Calculated properties

With HSE06, we obtain for interstitial C in zinc-blende GaAs (F-43m) (charge 0, spin 1, about Cs symmetry, nucleus: As with 4 Ga at 2.42 to 2.46 Å, 4.92 Å from the atom with the most spin, mean of 2 alike) a quadrupole coupling constant e²qQ/h of ⁷⁵As of 16.0 MHz, an asymmetry of the EFG tensor of 0.66, a N↑ − N↓ in the atom's Voronoi cell of 0.033 electrons, a s-orbital spin population in the atom's PAW sphere of 0.003 electrons, a p contribution to the site's PAW-sphere spin magnetisation of 0.014 electrons and a d-projected spin magnetization within the atom's PAW sphere of 0.001 electrons.